{"compound": "ordered TiBr0.5I2.5", "space_group": "Amm2", "system": "Se substitutional on I (site 2 of 3), 1 of 20 replaced", "method": "rVV10", "density of states within about 0.4 eV of the Fermi level [states/eV per atom]": 0.685, "spin polarisation near the Fermi level [%]": 4.51, "net spin moment of the cell [μB]": 0.965, "largest spin moment on one atom [μB]": 0.278}
{"compound": "ZrTiMo2Si4", "space_group": "Pmm2", "method": "GGA-PBEsol", "density of states within about 0.4 eV of the Fermi level [states/eV per atom]": 0.628}
{"compound": "Hf8C5N3", "space_group": "R-3m", "method": "HSE", "density of states within about 0.4 eV of the Fermi level [states/eV per atom]": 0.167}
{"compound": "ordered BaZnGe0.5Sn0.5", "space_group": "P-6m2", "system": "Bi substitutional on Sn, 1 of 4 replaced", "method": "r²SCAN", "density of states within about 0.4 eV of the Fermi level [states/eV per atom]": 0.368}
{"compound": "ZnPbTi4N2", "space_group": "P-6m2", "system": "neutral Ti vacancy (site 1 of 2), 32-atom cell", "method": "rVV10", "density of states within about 0.4 eV of the Fermi level [states/eV per atom]": 0.657}
{"compound": "Fe3CoPd2Ni6", "space_group": "Pm", "system": "Cu substitutional on Fe (next to 9 Ni and 3 Pd), 1 of 6 replaced", "method": "GGA-PBEsol", "density of states within about 0.4 eV of the Fermi level [states/eV per atom]": 0.844, "spin polarisation near the Fermi level [%]": -50.23, "net spin moment of the cell [μB]": 25.88, "largest spin moment on one atom [μB]": 2.906}
{"compound": "Ti3Ni", "space_group": "Pm-3n", "method": "GGA-PBEsol", "density of states within about 0.4 eV of the Fermi level [states/eV per atom]": 1.302}
{"compound": "Co2Pt3", "space_group": "I4/mmm", "system": "Mn substitutional on Co, 1 of 10 replaced", "method": "HISS", "density of states within about 0.4 eV of the Fermi level [states/eV per atom]": 0.273, "spin polarisation near the Fermi level [%]": -22.37, "net spin moment of the cell [μB]": 28.91, "largest spin moment on one atom [μB]": 4.292}
{"compound": "ZrIrAs", "space_group": "P31m", "method": "PBEsol+SOC", "density of states within about 0.4 eV of the Fermi level [states/eV per atom]": 0.604}
{"compound": "Ti3Ru2Au", "space_group": "P4/mmm", "system": "neutral vacant Au site, supercell of 24 atoms", "method": "r²SCAN", "density of states within about 0.4 eV of the Fermi level [states/eV per atom]": 0.700}
{"compound": "Sr3CoZnO6", "space_group": "R-3c", "system": "Cu substituting for Zn, 1 in 4", "method": "GGA-PBEsol", "density of states within about 0.4 eV of the Fermi level [states/eV per atom]": 0.374, "spin polarisation near the Fermi level [%]": -72.50, "net spin moment of the cell [μB]": 3, "largest spin moment on one atom [μB]": 0.666}
{"compound": "TaSn3S7Se", "space_group": "P3m1", "system": "neutral Se-on-S antisite (site 7 of 7), supercell of 36 atoms", "method": "rev-vdW-DF2", "density of states within about 0.4 eV of the Fermi level [states/eV per atom]": 0.204}
{"compound": "Sr9In3O2", "space_group": "P-3m1", "system": "neutral In-on-Sr antisite (12-fold site), supercell of 28 atoms", "method": "GGA-PBEsol", "density of states within about 0.4 eV of the Fermi level [states/eV per atom]": 0.758}
{"compound": "MgIrPtZn", "space_group": "F-43m", "system": "Ag substitutional on Pt, 1 of 8 replaced", "method": "r²SCAN", "density of states within about 0.4 eV of the Fermi level [states/eV per atom]": 0.266}
{"compound": "CrTi2ZrN4", "space_group": "R3m", "system": "O substitutional on N (next to 3 Cr and 3 Ti), 1 of 16 replaced", "method": "GGA-PBEsol", "density of states within about 0.4 eV of the Fermi level [states/eV per atom]": 0.379, "spin polarisation near the Fermi level [%]": -5.92, "net spin moment of the cell [μB]": 7.646, "largest spin moment on one atom [μB]": 1.934}
{"compound": "Y2Al3Si2", "space_group": "C2/m", "system": "Ta substituting for Y, 1 in 8", "method": "mBEEF", "density of states within about 0.4 eV of the Fermi level [states/eV per atom]": 0.274}
{"compound": "CaRh2GaSi", "space_group": "I4mm", "system": "Al substitutional on Ga, 1 of 5 replaced", "method": "r²SCAN", "density of states within about 0.4 eV of the Fermi level [states/eV per atom]": 0.380}
{"compound": "Sc7In", "space_group": "Fm-3m", "system": "neutral In-on-Sc antisite (next to 2 In and 10 Sc), 32-atom cell", "method": "WC", "density of states within about 0.4 eV of the Fermi level [states/eV per atom]": 1.589}
{"compound": "Ba3NiO5", "space_group": "I4/mcm", "system": "N substitutional on O (next to 6 Ba), 1 of 20 replaced", "method": "GGA-PBEsol", "density of states within about 0.4 eV of the Fermi level [states/eV per atom]": 0.630, "spin polarisation near the Fermi level [%]": -0.45, "net spin moment of the cell [μB]": 11.88, "largest spin moment on one atom [μB]": 1.738}
{"compound": "Ca5Bi3", "space_group": "P63/mcm", "system": "neutral Bi vacancy, 32-atom cell", "method": "HSE12s", "density of states within about 0.4 eV of the Fermi level [states/eV per atom]": 0.281}
{"compound": "Mn3Fe4", "space_group": "R3m", "system": "Cr substitutional on Fe (site 3 of 4), 25% Cr doping", "method": "r²SCAN", "remark": "not the ground state; doubtful: the cells may be in different spin or electronic states, so their differences needn't come from the stated change", "density of states within about 0.4 eV of the Fermi level [states/eV per atom]": 0.800, "spin polarisation near the Fermi level [%]": -42.26, "net spin moment of the cell [μB]": 9.336, "largest spin moment on one atom [μB]": 3.422}
{"compound": "Y2Pd2Ga3", "space_group": "C2/m", "system": "neutral Pd vacancy, 28-atom cell", "method": "LDA", "density of states within about 0.4 eV of the Fermi level [states/eV per atom]": 0.606}
{"compound": "La3Pt4Ge4", "space_group": "Immm", "method": "HSE", "density of states within about 0.4 eV of the Fermi level [states/eV per atom]": 0.506}
{"compound": "B27-titanium monoboride", "method": "GGA-PBEsol", "density of states within about 0.4 eV of the Fermi level [states/eV per atom]": 0.541}
{"compound": "SnGe4Si9", "space_group": "R3m", "system": "neutral vacant Si site (site 8 of 9), supercell of 42 atoms", "method": "LDA", "density of states within about 0.4 eV of the Fermi level [states/eV per atom]": 0.132}
{"compound": "CaLaAl2Si2", "space_group": "P-3m1", "system": "neutral vacant Ca site, supercell of 24 atoms", "method": "GGA-PBEsol", "density of states within about 0.4 eV of the Fermi level [states/eV per atom]": 0.465}
{"compound": "Ta2Nb2MoP5", "space_group": "P-6m2", "system": "Bi substituting for Ta, 1 in 6", "method": "HSE", "density of states within about 0.4 eV of the Fermi level [states/eV per atom]": 0.271}
{"compound": "ordered CaZn2Ge0.5Si1.5", "space_group": "P-4m2", "method": "GGA-PBEsol", "density of states within about 0.4 eV of the Fermi level [states/eV per atom]": 0.195}
{"compound": "Hf2TaSe4Te2", "space_group": "P3m1", "system": "neutral vacant Se site (site 3 of 4), supercell of 36 atoms", "method": "HSE12s", "density of states within about 0.4 eV of the Fermi level [states/eV per atom]": 0.326}
{"compound": "AuCu", "space_group": "Pm-3m", "system": "Pt substitutional on Au, 1 of 16 replaced", "method": "HSEsol", "density of states within about 0.4 eV of the Fermi level [states/eV per atom]": 0.222}
{"compound": "Au2AgIn2", "space_group": "Pmmn", "system": "neutral vacant In site (10-fold site), supercell of 30 atoms", "method": "vdW-DF-cx", "density of states within about 0.4 eV of the Fermi level [states/eV per atom]": 0.335}
{"compound": "Pt3Cu5", "space_group": "Cmmm", "method": "HSE", "density of states within about 0.4 eV of the Fermi level [states/eV per atom]": 0.361}